Computed values

1. orthorhombic ZnPdPt2O6 (Cmmm, orthorhombic): r²SCAN average Zn vibrational frequency ω_av 137 cm-1, average Pd vibrational frequency ω_av 222 cm-1, average Pt vibrational frequency ω_av 204 cm-1, average O vibrational frequency ω_av 525 cm-1
2. LiIn(CN2)2 (Pbcn): r²SCAN average Li vibrational frequency ω_av 245 cm-1, average In vibrational frequency ω_av 154 cm-1, average C vibrational frequency ω_av 864 cm-1, average N vibrational frequency ω_av 580 cm-1
3. tetragonal AgGa5S8 (P-42m, tetragonal): r²SCAN average Ag vibrational frequency ω_av 73 cm-1, average Ga vibrational frequency ω_av 180 cm-1, average S vibrational frequency ω_av 265 cm-1
4. cubic Rb2NaFeF6 (Fm-3m, cubic): r2SCAN+U average Rb vibrational frequency ω_av 88 cm-1, average Na vibrational frequency ω_av 215 cm-1, average Fe vibrational frequency ω_av 284 cm-1, average F vibrational frequency ω_av 257 cm-1
5. hexagonal Y2O2(CN2) (P6_3/mmc, hexagonal): r²SCAN average Y vibrational frequency ω_av 196 cm-1, average C vibrational frequency ω_av 855 cm-1, average O vibrational frequency ω_av 439 cm-1, average N vibrational frequency ω_av 555 cm-1
6. rhombohedral Rb2Cd(SeO3)2 (R-3m, rhombohedral): r²SCAN average Rb vibrational frequency ω_av 84 cm-1, average Cd vibrational frequency ω_av 121 cm-1, average Se vibrational frequency ω_av 251 cm-1, average O vibrational frequency ω_av 397 cm-1
7. Mg2NiO4 (Imma): r2SCAN+U average Mg vibrational frequency ω_av 360 cm-1, average Ni vibrational frequency ω_av 355 cm-1, average O vibrational frequency ω_av 485 cm-1
8. Au2SbS2 (C2/m): r2SCAN+rVV10 average Au vibrational frequency ω_av 73 cm-1, average Sb vibrational frequency ω_av 107 cm-1, average S vibrational frequency ω_av 284 cm-1
9. monoclinic MgAl2TeS6 (C2/c, monoclinic): r²SCAN average Mg vibrational frequency ω_av 227 cm-1, average Al vibrational frequency ω_av 320 cm-1, average Te vibrational frequency ω_av 116 cm-1, average S vibrational frequency ω_av 239 cm-1
10. HgBi2 (P-3m1): r2SCAN+rVV10 average Hg vibrational frequency ω_av 48 cm-1, average Bi vibrational frequency ω_av 68 cm-1
11. triclinic CsCa(N3)3·H2O (P-1, triclinic): r²SCAN average Cs vibrational frequency ω_av 53 cm-1, average Ca vibrational frequency ω_av 202 cm-1, average O vibrational frequency ω_av 368 cm-1, average N vibrational frequency ω_av 626 cm-1, average H vibrational frequency ω_av 1678 cm-1
12. rhombohedral Mg2FePtO6 (R3, rhombohedral): r2SCAN+U average Mg vibrational frequency ω_av 309 cm-1, average Fe vibrational frequency ω_av 239 cm-1, average Pt vibrational frequency ω_av 200 cm-1, average O vibrational frequency ω_av 442 cm-1
13. orthorhombic Sr2YAlS5 (Cmc2_1, orthorhombic): r²SCAN average Sr vibrational frequency ω_av 109 cm-1, average Y vibrational frequency ω_av 154 cm-1, average Al vibrational frequency ω_av 320 cm-1, average S vibrational frequency ω_av 228 cm-1
14. Cu2InAlSe2S2 (C2): r²SCAN average Cu vibrational frequency ω_av 110 cm-1, average In vibrational frequency ω_av 124 cm-1, average Al vibrational frequency ω_av 313 cm-1, average Se vibrational frequency ω_av 160 cm-1, average S vibrational frequency ω_av 267 cm-1
15. Ag2HgSiSe3S (Cm): r2SCAN+rVV10 average Ag vibrational frequency ω_av 71 cm-1, average Hg vibrational frequency ω_av 55 cm-1, average Si vibrational frequency ω_av 356 cm-1, average Se vibrational frequency ω_av 150 cm-1, average S vibrational frequency ω_av 254 cm-1
16. hexagonal LaCrGe3 (P6_3/mmc, hexagonal): r²SCAN average La vibrational frequency ω_av 105 cm-1, average Cr vibrational frequency ω_av 191 cm-1, average Ge vibrational frequency ω_av 158 cm-1